Calculated properties

With rVV10, we obtain for TaFeTe₂ [#156] (remark: without LO-TO splitting) a maximum zone-center phonon frequency (no LO-TO splitting) of 251 cm^-1.
Calculations on a lanthanum lutetium oxide(112̄0) slab [#156] (slab thickness = 3.7 Å) with DFT (r2SCAN) yield a conduction band minimum below the vacuum level of 1.32 eV.
Calculations on B at the C position (site 1 of 3) in GeSi₁₂C₃ [#8] (1 out of 6) with HISS+SOC yield an average DOS within approximately ±0.4 eV of the Fermi level of 0.054 states/eV per atom.
Calculations on an ultrathin sheet of TaSeTe [#156] (thickness of 2 layers) with rev-vdW-DF2 (remark: doubtful) yield an electron work function of 4.78 eV.
Calculations on the (001) surface of CeNbO4 [I41/a] (5.6 Å film) with DFT (r2SCAN) yield a conduction band minimum below the vacuum level of 3.35 eV.
With DFT (PBEsol), we obtain for an YbZnPb(101̄0) slab [#186] (slab thickness = 4.1 Å) (remark: doubtful) an average DOS within approximately ±0.2 eV of the Fermi level of 1.589 states/eV per atom.
Calculations on Mn at the Zr position in tetragonal zirconium(IV) oxide (1 out of 8) with hybrid DFT (HSE06) (remark: doubtful: it includes the strain energy of another functional's geometry) yield a substitution energy of 6.98 eV.
Calculations on Hf₂Ni₂AlSb [#122] with PET-OMat-S (machine-learned potential) yield an arithmetic mean of the Voigt and Reuss shear moduli of 79.36 GPa, an E_VRH of 196.9 GPa, an elastic stiffness c11 of 250.6 GPa, an elastic stiffness c12 of 67.19 GPa, an elastic stiffness c13 of 64.64 GPa and an elastic stiffness c33 of 245.3 GPa.
With r²SCAN+SOC, we obtain for neutral antisite Pt on the Al sublattice in RuPtAl₂ [#123] (32-atom host supercell) an average DOS within approximately ±0.4 eV of the Fermi level of 0.227 states/eV per atom.
With hybrid DFT (HSE06), we obtain for the (11-20) surface of CsMnBiCl6 [P312] (13.7 Å film) a maximum atom-resolved spin moment of 4.600 Bohr magnetons.
With DFT (r2SCAN), we obtain for neutral interstitial Cu in CaRuO₄ [#80] (vs. pure elements, 24 atoms/cell) a defect formation enthalpy ΔH_f of 0.68 eV.
Calculations on ordered Zn₀.₂₅Cd₀.₇₅Se [#38] with vdW-DF-cx yield a calculated bandgap of 0.84 eV.
Calculations on a neutral Ni vacancy (site 4 of 7) in CoPdNi14 [Amm2] (48-atom cell) with DFT (PBEsol) yield an average DOS within approximately ±0.4 eV of the Fermi level of 1.486 states/eV per atom, a spin polarization near E_F of -67.24 % and a maximum atom-resolved spin moment of 1.775 Bohr magnetons.
With DFT (r2SCAN), we obtain for a neutral Al interstitial in Mg9In2Al [P4/mmm] (48-atom cell) a maximum host-atom displacement of 1.238 Å.
With DFT (r2SCAN), we obtain for a Ta₇V₆(101̄1) slab [#166] (slab thickness = 4.3 Å) an E_surf of 2.93 J m⁻².
With BEEF-vdW, we obtain for ScHf₄N₅ [#12] an average DOS within approximately ±0.4 eV of the Fermi level of 0.270 states/eV per atom.
With BLYP, we obtain for a Ti₃RhZn₂(110) slab [#99] (slab thickness = 6.6 Å) an average DOS within approximately ±0.2 eV of the Fermi level of 1.228 states/eV per atom.
With hybrid DFT (HSE06), we obtain for In₃Al₃P₂Sb₄ [#1] a calculated widest gap in the density of states around E_F of 0.580 eV and a calculated energy separation between the highest filled and lowest empty states of 0.580 eV.
Calculations on a neutral missing Ta atom in TaRh₂Ni [#139] (vs. pure elements, 32 atoms/cell) with DFT (r2SCAN) yield a defect formation enthalpy ΔH_f of 4.06 eV.
Calculations on La2AuGe [P4/mmm] with BLYP (remark: doubtful: it includes the strain energy of another functional's geometry) yield a ΔE_f of -0.73 eV/atom.
With DFT (PBEsol), we obtain for Ti₄AgZn [#123] a ΔE_f of -0.13 eV/atom.
Calculations on a ZrPd₄Zn₅(110) slab [#123] (slab thickness = 4.3 Å) with BEEF-vdW (remark: doubtful: it includes the strain energy of another functional's geometry) yield an E_surf of 1.16 J m⁻².
Calculations on an ultrathin sheet of nickel(IV) oxide with AM05 yield a conduction band minimum below the vacuum level of 6.69 eV.
With WC, we obtain for AgZnCdTlS₄ [#82] a m_h* (harmonic average over directions) of 0.155 mₑ.
With r²SCAN+rVV10, we obtain for neutral antisite Au on the Ni sublattice (5-fold site) in Ca₂AuNi₃Ge₄ [#115] (vs. pure elements, 30 atoms/cell) a defect formation enthalpy ΔH_f of 0.46 eV.
With hybrid DFT (HSE06), we obtain for Al at the Zn position in Mg₂ZnO₃ [#131] (1 out of 8) a calculated widest gap in the density of states around E_F of 3.489 eV and a calculated energy separation between the highest filled and lowest empty states of 0.000 eV.
Calculations on Cs₂NH₅ [#8] with BLYP+D3(BJ) (remark: doubtful: it relaxed to a cell whose proportions differ from the given one's by over 8%) yield a m_h* (harmonic average over directions) of 1.284 mₑ, an arithmetic mean of the Voigt and Reuss shear moduli of 3.73 GPa, an E_VRH of 10.08 GPa, a Poisson's ratio (Hill) of 0.350 and a longitudinal wave speed c_L in a polycrystal of 2.312 km s⁻¹.
With DFT-LDA, we obtain for TaAg [Pm-3m] a cell volume per atom of 16.8 A^3/atom.
Calculations on an Y₂SnC(101̄0) slab [#194] (slab thickness = 9.3 Å) with PET-OMAD-S (machine-learned potential) yield an E_surf of 1.17 J m⁻².
Calculations on Mn at the Fe position (site 1 of 2) in Sr₂LaFe₃O₉ [#164] (1 out of 9) with DFT (PBEsol) yield an average DOS within approximately ±0.4 eV of the Fermi level of 0.299 states/eV per atom, a spin polarization near E_F of -44.63 %, a cell spin magnetic moment of 29.2 Bohr magnetons and a maximum atom-resolved spin moment of 2.662 Bohr magnetons.
With hybrid DFT (HSE06), we obtain for a neutral missing vanadium atom (site 2 of 5) in V₁₄MoIr [#123] (vs. pure elements, 32 atoms/cell) (remark: doubtful: it includes the strain energy of another functional's geometry) a defect formation enthalpy ΔH_f of 2.41 eV.
Calculations on Ga at the Al position in Y₂Co₃AlGe₄ [#115] (1 out of 4) with PBEsol+DMFT yield a largest long-lived d-shell local moment in the paramagnetic state of 0.486 Bohr magnetons and a max. d-shell μ_inst of 1.484 Bohr magnetons.